First-principles data

Q: What does GGA-PBEsol give for tetragonal GaPtNi6 in P4/mmm, no. 123?
A: The shear modulus G is 83 GPa and the tensile modulus is 220 GPa.

Q: What does r²SCAN+U give for monoclinic Au2Mn2O5 in C2/m, no. 12?
A: The largest local moment is 3.35 μ_B, the volume magnetization μ_0M is 0.00 T and the energy gain of the FM state over the most stable alternative spin configuration is -7 meV per magnetic atom.

Task: estimate the r2SCAN meta-GGA result for the (130) surface of Cs2MgGe4 in Cmcm (remark: perhaps lowered by a distortion).
Answer: surface formation energy 0.2 J/m^2

Task: estimate the r²SCAN+rVV10 result for trigonal TiAl2S4 in P-3m1, no. 164.
Answer: enthalpy of formation -1.3 eV per atom

Q: What does r2SCAN meta-GGA give for NiAs-type manganese antimonide in P6_3/mmc, no. 194?
A: The total magnetic moment per atom is 1.9 Bohr magnetons per atom.
In experiments on it, the saturation moment per atom is 1.75 μB (0 K).

Task: estimate the r²SCAN+rVV10 result for SiTeO5 in Pnma.
Answer: total magnetic moment per atom 0.0 Bohr magnetons per atom

Task: estimate the r²SCAN+rVV10 result for cubic AlRuFeTa in F-43m, no. 216.
Answer: atomic volume 14 Å^3/atom

Task: estimate the r2SCAN meta-GGA result for Y2Cu5Bi in Pmm2.
Answer: atomic volume 18 Å^3/atom

Task: estimate the HSE06 hybrid DFT result for tetragonal Zr4ThBa2N8 in I4mm, no. 107.
Answer: computed band gap 0.4 eV

Task: estimate the r²SCAN+rVV10 result for monoclinic NbSeO4 in P2_1/c, no. 14.
Answer: atomic volume 15 Å^3/atom

Q: What does r²SCAN+rVV10 give for TiMoCo2Ge2 in P-4m2?
A: The E_hull (compound itself excluded from the hull) is -27 meV atom⁻¹.

Q: What does r2SCAN meta-GGA give for TiTaN3 in Amm2?
A: The atomic volume is 12 Å^3/atom.

Task: estimate the r2SCAN meta-GGA result for triclinic W2SrO7 in P1, no. 1.
Answer: enthalpy of formation -2.6 eV per atom

Task: estimate the r²SCAN+rVV10 result for triclinic Sc2MgSiSe6 in P-1, no. 2.
Answer: atomic volume 23 Å^3/atom

Task: estimate the HSE06 hybrid DFT result for triclinic Zr3Sc3Si2P4S24Cl in P1, no. 1.
Answer: computed band gap 2.5 eV

Q: What does r2SCAN meta-GGA give for orthorhombic Ga2MgSiO6 in Aem2, no. 39?
A: The enthalpy of formation is -2.5 eV per atom.